According to ωB97M-V//PBE0-D3(BJ), the gas-phase reaction Zr(MeCp)(NH2)3 → Zr(MeCp)(NH2)2 + NH2 (remark: not checked against measurements) has a bond dissociation enthalpy at 298 K of 396.6 kJ/mol, a Gibbs energy of reaction at 298 K and 1 bar of 345 kJ/mol, a Gibbs energy of reaction at 500 K and 1 bar of 311 kJ/mol and a Gibbs energy of reaction at 700 K and 1 bar of 278 kJ/mol.
According to LAK on r2SCAN geometries, an O atom (bonded to 1 In, 1 Ga and 1 Zn at 1.82 to 2.17 Å) in amorphous-phase InGaZnO4 (undefected host, quenched structure no. 3) (remark: such values missed their lab check; a learned potential made the glass) has a quadrupole coupling C_Q of ¹⁷O of 4.22 MHz.
At the rev-vdW-DF2 level, cyclo[CCCHCHCH]* → CHCHCHCC* on Si-terminated NbSi2(10-12) (remark: not checked against measurements; the surface itself rearranges) shows a reaction energy (each species adsorbed separately) of -0.07 eV.
At the hybrid DFT (HSE06) level, phosphorus substituting for oxygen (P_{O}) in monoclinic HfO2 in P21/c, no. 14 (charge +2, spin 1/2, on the O site with 3 Hf at a mean 2.08 Å, about C1 symmetry, nucleus: Hf with 6 O at 2.04 to 2.20 Å and 1 P at 2.50 Å, 2.5 Å from the atom with the most spin) (remark: this charge is never the stable one; the isotropic part lacks core polarization) shows a principal ¹⁷⁷Hf hyperfine value (smallest in size) of 3.84 MHz, a principal ¹⁷⁷Hf hyperfine value (middle in size) of 5.25 MHz and a principal ¹⁷⁷Hf hyperfine value (largest in size) of 18.6 MHz.
At the rev-vdW-DF2 level, the reaction MoCp(NH)* → MoCpN* + H* on Mo/N-terminated β-Mo2N(001) (remark: this method missed its lab check) shows an activation barrier from the adsorbed reactant of 1.23 eV.
According to transition-state theory on optB88-vdW//r2SCAN+rVV10, NH3 adsorbed on a full inhibitor layer of aniline (bound by aniline → C6H6N* + ½ H2; 2.0 per nm²) on clean (110) surface of tungsten (in-plane cell area 1.48 nm², pressure of the gas 10 Pa) (remark: r2SCAN+rVV10 missed its lab check on layers' densities and losses; the reference surface relaxed to a lower form) has a log10 of the equilibrium fractional coverage by the intact molecule, ignoring reactions (250 °C) of -6.2.
According to transition-state theory on r2SCAN+rVV10, HfI4 adsorbed on AlN(0001) fully covered by NH2 and NH3 in a 3:1 ratio, one per top Al site (in-plane cell area 1.00 nm², pressure of the gas 10 Pa) (remark: not checked against measurements; the polar slab has an unscreened field) has a log10 of the equilibrium fractional coverage by the intact molecule, ignoring reactions (250 °C) of -0.5.
According to rev-vdW-DF2, an adlayer of CH3O on the Si-terminated (111) surface of C54 TiSi2 (supercell area of 1.36 nm²) (remark: not checked against measurements; the surface itself rearranges) has a mean formation energy per adsorbate (2.9 per nm², against CH4(g), H2O(g) and H2(g)) of -0.05 eV, a mean formation energy per adsorbate (5.9 per nm², against CH4(g), H2O(g) and H2(g)) of -0.01 eV, a mean formation energy per adsorbate (7.3 per nm², against CH4(g), H2O(g) and H2(g)) of 0.04 eV, a mean formation energy per adsorbate (8.1 per nm², against CH4(g), H2O(g) and H2(g)) of 0.06 eV and a mean formation energy per adsorbate (8.8 per nm², against CH4(g), H2O(g) and H2(g)) of 0.09 eV.
According to DFT (r2SCAN), a sulfur–hydrogen defect pair (S_{Si}–H_{i}) in c-Si (charge +1, C3v symmetry, local vibrational mode: the 2nd highest of 2, a bend or wag of H across its bond to Si, 2-fold degenerate) has an isotope shift of the harmonic wavenumber (D in place of the defect's H) of -225.4 cm-1 and a harmonic H/D wavenumber ratio (D in place of the defect's H) of 1.397.
According to RPBE//r2SCAN+rVV10, the reaction O-Si(nPr)Cl2* + H → O-SiCl2* + C3H8 (ligand's removal by a hydrogen atom; following O-H* + Si(nPr)Cl3 → O-Si(nPr)Cl2* + HCl; the grafted Si is bonded to one O of the surface) on α-cristobalite SiO2(101) with single silanols (one OH per surface Si) at 4.9 per nm² (1.63 nm² supercell) (remark: not checked against measurements) has an adsorption energy before reaction (negative if bound) of 0.10 eV, a reaction energy (from the separated reactants to the separated products) of -1.12 eV, a reaction energy (from the separated reactants to the adsorbed products, before desorption) of -0.85 eV and a desorption energy of the gaseous product of -0.27 eV.
According to DD-r2SCAN + one-dimensional multiphonon theory with HSE06 coupling, titanium in an interstitial position (Ti_{i}) in beta-Si3N4 (total spin moment of 3 μB in the +1 charge state and 2 μB in the 0 charge state) (remark: one charge is never the lowest (negative U); the carrier changes its orbital on the way; from an extrapolated curve; other routes probably dominate; such values missed their lab check badly, and real capture can be far faster) has a direct multiphonon capture cross-section at 300 K (electron capture at charge +1) of 3e-18 cm².
At the HSE06 on r2SCAN geometries level, an O atom (bonded to 3 In and 1 Ga; 3.73 Å from the defect) at interstitial H (charge -1; as H on metal; nearest metals In at 1.9 Å, In at 2.0 Å, Ga at 2.8 Å, Ga at 3.0 Å and In at 3.3 Å) in amorphous In-Ga-Zn oxide (In:Ga:Zn = 2:2:1) (remark: such values missed their lab check; a learned potential made the glass; usually not the lowest form at this charge) shows a quadrupole coupling C_Q of ¹⁷O of 3.96 MHz.
According to HSE06 on r2SCAN geometries, an O atom (neighbours Zn at 1.88 Å (which has 4 O), Zn at 1.99 Å (4 O), Zn at 2.03 Å (4 O), Zn at 2.09 Å (4 O); 3.8 Å from the defect) at an O vacancy (charge 0; the missing O was bonded to 2 Ga and 2 Zn; nearest metals Ga at 1.4 Å, Ga at 1.6 Å, Zn at 2.1 Å, Zn at 2.5 Å and Zn at 3.3 Å) in amorphous phase of In-Ga-Zn-O with 1:3:6 cation stoichiometry (remark: such values missed their lab check; a learned potential made the glass) has a quadrupole coupling C_Q of ¹⁷O of 2.21 MHz and a field-gradient asymmetry η of 0.54.
According to RPBE-D3//r2SCAN+rVV10, CoCp2 adsorbed on a free sheet of graphene (non-dissociative adsorption, θ = 0.77 nm⁻²) (remark: not checked against measurements) has an adsorption energy (negative if bound) of -0.63 eV.
At the harmonic transition-state theory on r2SCAN+rVV10//rev-vdW-DF2 level, the reaction Ti(CH2)(CH3)Cp2* → Ti(CH3)Cp2* + CH2* on Al-terminated Al3Ti(110) (remark: the same calculation in rev-vdW-DF2 missed its lab check on barriers; may include the slab's own magnetism; no saddle was found on the path) shows a log10 of the forward rate constant in s⁻¹ (200 °C) of 9.9, a log10 of the forward rate constant in s⁻¹ (300 °C) of 10.9, a log10 of the forward rate constant in s⁻¹ (400 °C) of 11.6 and a log10 of the backward rate constant in s⁻¹ (300 °C, per site at unit coverages) of 11.5.
At the DFT (r2SCAN) level, an In atom (bonded to 6 O; 3.87 Å from the defect) at an O vacancy holding one H (charge +1; as H on metal; the missing O was bonded to 3 In; nearest metals In at 2.1 Å, In at 2.2 Å, In at 2.4 Å, In at 3.1 Å and In at 3.2 Å) in amorphous phase of In-Ga-Zn-O with 4:2:3 cation stoichiometry (remark: such values missed their lab check, which had only other elements; a learned potential made the glass) shows a quadrupole coupling C_Q of ¹¹⁵In of -286 MHz and a field-gradient asymmetry η of 0.72.
According to ωB97X-D3(BJ), the gas-phase ligand exchange Al(CH3CH(CH3)O)(CH3)2 + BH3 → AlH(CH3)2 + BH2OCH(CH3)2 has a Al-H distance (new bond in the first product) of 1.59 Å, a Al-H Mayer bond order (new bond in the first product) of 0.94, a Hirshfeld charge on the Al in the first product of 0.55 e, a B-O distance (new bond in the second product) of 1.34 Å, a B-O Mayer bond order (new bond in the second product) of 1.39 and a Hirshfeld charge on the B in the second product of 0.18 e.
According to DFT (r2SCAN), an O atom (bonded to 2 In and 2 Zn; 3.56 Å from the defect) at an O vacancy (charge +2; the missing O was bonded to 1 In and 3 Zn; nearest metals Zn at 1.9 Å, In at 2.1 Å, Zn at 2.2 Å, Zn at 3.1 Å and Zn at 3.2 Å) in amorphous In-Zn oxide (In:Zn = 1:1) (remark: not checked against measurements; a learned potential made the glass; without the cell's charged background, about 0.2 eV higher per unit of positive charge; with the core hole its sign may differ) has an initial-state O 1s binding-energy shift (relative to its element's mean in the defect-free film) of -0.44 eV and an initial-state O 1s binding-energy shift (relative to the same atom without the defect) of -0.17 eV.
According to DFT (PBEsol), a single Mo adatom at a B step (with a triangular microfacet) of Au(111) (remark: the same calculation in r2SCAN+rVV10 missed its lab check on barriers; the adatom is metastable, as it's lower once it enters or rearranges the surface) has a hopping barrier on the upper terrace of 0.110 eV, a hopping barrier along the step's foot of 0.519 eV, a barrier for descending the step by a hop, from its upper edge of 0.524 eV, a Ehrlich-Schwoebel barrier by a hop (descent saddle less terrace saddle) of 0.382 eV, a barrier for descending the step by exchange, from its upper edge of 0.016 eV and a Ehrlich-Schwoebel barrier by exchange (descent saddle less terrace saddle) of -0.126 eV.
According to hybrid DFT (HSE06), Zn on Si's site in Si2N2O in Cmc21 (charge -1, spin 1/2, about C1 symmetry, nucleus: N with 3 Si at 1.72 to 1.73 Å, 2.72 Å from the atom with the most spin) has a net p spin on the atom (in its PAW sphere) of 0.034 electrons.
According to DFT (r2SCAN), an In atom (bonded to 5 O; 2.72 Å from the defect) at interstitial H (charge -1; as a hydroxyl; nearest metals In at 2.5 Å, Zn at 2.6 Å, In at 2.7 Å, In at 2.7 Å and In at 3.0 Å) in amorphous phase of In-Ga-Zn-O with 4:1:1 cation stoichiometry (remark: not checked against measurements; a learned potential made the glass; it may ionize in a larger cell; metals trap two of the electrons, and in HSE06 such forms are almost never as stable as charge +1; without the cell's charged background, about 0.2 eV higher per unit of positive charge; with the core hole its sign may differ) has an initial-state In 1s binding-energy shift (relative to its element's mean in the defect-free film) of -0.07 eV and an initial-state In 1s binding-energy shift (relative to the same atom without the defect) of 0.01 eV.
At the ωB97M-V//ωB97X-D3(BJ) level, the gas-phase dissociative electron attachment e⁻ + AsCl2(NHtBu) → AsCl2⁻ + NHtBu (remark: not checked against measurements; a ground state's spin is unsure) shows a thermochemical threshold energy at 0 K of 1.05 eV.
At the ωB97M-V//ωB97X-D3(BJ) level, the gas-phase dissociation ReO2Me⁻ → ReO2⁻ + CH3 (remark: not checked against measurements) shows a dissociation energy at 0 K of 3.03 eV.
At the ωB97X-D3(BJ) level, gaseous SiCl2(OSiH3)⁺ (singlet, cation of: dichloro(siloxo)silicon) shows a Hirshfeld charge on the central Si atom of 0.71 e, a Hirshfeld charge on each Cl atom of 0.10 e and a Hirshfeld charge on the siloxo ligand of 0.08 e.